Computed values

Compound & Symmetry & Theory & Remark & Calculated band gap E$_{g}$ [eV] \\
\hline
beta-PtI2 & P21/c & r2SCAN+D4 & - & 1.36 \\
NdTc$_{4}$Si$_{2}$ & Cmmm & r²SCAN & 4f levels left out & 0.00 \\
NaNbSi$_{2}$O$_{7}$·3H$_{2}$O & P1 & HSE & - & 5.38 \\
SnGeSe$_{2}$ & R$\bar{3}$m & HSE & - & 0.00 \\
elpasolite Cs$_{2}$LiLaCl$_{6}$ & Fm$\bar{3}$m & G0W0 with spin-orbit coupling & - & 7.94 \\
PbFCl-type BaHCl & - & HSE & - & 4.43 \\
AgHg2SbI2 & I-42d & r²SCAN & - & 0.56 \\
Pb2InI5 & I4/mcm & HSE & - & 2.41 \\